Calculated properties

## non-crystalline SiO2 with 4.1 surface OH groups per square nanometer, reaction O-H* + Ru(chd)(CO)3 → O-Ru(CO)3(chd·H)* (Ru(chd)(CO)3 = tricarbonyl(1,3-cyclohexadiene)ruthenium) at a full inhibitor layer of (dimethylamino)trimethylsilane (bound by SiMe3(NMe2) + H* → SiC3H9* + C2H7N; 2.8 per nm²), less one molecule per cell,, 1.45 nm² supercell
rev-vdW-DF2//r2SCAN+rVV10 results
remark: not checked against measurements; one patch of a glass that a learned potential made; the slab has a lower form
apparent barrier (transition state vs. separated reactants): 1.42 eV
activation energy from the adsorbed state: 2.00 eV
ΔE‡ shift of the TS level by the inhibitor (inhibited − uninhibited, best site on each): 1.47 eV
E(adsorbed products) − E(separated reactants): 0.22 eV

## a-InGaZnO4 model prepared by cooling at 270 K/ps, O atom (neighbours Ga at 1.83 Å (which has 4 O), In at 2.10 Å (4 O), In at 2.19 Å (4 O); 2.53 Å from the defect) at interstitial H (charge -1; as H on metal; nearest metals Ga at 1.7 Å, In at 2.0 Å, In at 2.7 Å, Ga at 3.1 Å and Ga at 3.1 Å)
HSE06 on r2SCAN geometries results
remark: such values missed their lab check; a learned potential made the glass; usually not the lowest form at this charge
¹⁷O C_Q: 5.34 MHz
asymmetry η_Q of the quadrupole coupling tensor: 0.20